Calculated properties

- zinc sulphide (No. 8): r2SCAN meta-GGA a 6.597 Å, cell length b 3.809 Å, cell length c 15.73 Å